a Ge<sub>6</sub>SiC(11-20) slab in P3m1 (thickness t = 5.8 Å) was studied in DFT-PBE, where its surface energy equals 0.65 J/m2.

Within r²SCANh+D4, the aluminum antimonide AlSb in I-4m2 is found to have a calculated band gap of 1.93 eV. In the lab, AlSb (F-43m) shows a band gap of 1.63 eV (300 K, bulk).